DFT results

When the scandium zirconium phosphide Sc4ZrP5 (No. 194) (pair: Sc Zr) is calculated with PET-MAD, in a cluster expansion on structures that the potential relaxed and DFT didn't, the order–disorder transition temperature from an MLIP-based cluster expansion is 1090 K, the anti-site defect concentration at T = 1000 K (MLIP-trained CE) is 27.8 % and the ordering energy ΔE_ord (CE trained on ML potential energies) is 23 meV atom⁻¹.
When chalcopyrite MgSiAs2 (I-42d) (pair: Mg Si) is calculated with PET-MAD, in a cluster expansion on structures that the potential relaxed and DFT didn't, the order–disorder transition temperature from an MLIP-based cluster expansion is 2430 K, the temperature of complete disorder from a cluster expansion fitted to a machine-learned potential is 2470 K, the anti-site defect concentration at T = 1000 K (MLIP-trained CE) is 0.0 % and the ordering energy ΔE_ord (CE trained on ML potential energies) is 105 meV atom⁻¹.